Computed values

Ti2SbTe (P-3m1)
functional: r2SCAN
E$_{form}$: -0.7 eV atom⁻¹